Q: What does r2SCAN+rVV10 give for a surface O atom (bonded to 2 Hf, and to Si of the adsorbate; 0.1 Å above the adsorbate-free surface's top heavy atom) beside reacted SiH3(NiPr2) (split into C6H16NSi (on O) and H (on Hf)) on bare, unpassivated (1̄11) surface of the monoclinic polymorph of HfO₂ (coverage 0.76 per nm²) (remark: other products may be lower)?
A: The smallest bonded O–Hf distance is 2.16 Å, the longest O–Hf bond is 2.19 Å and the O(surface)-Si(adsorbate) bond distance is 1.65 Å.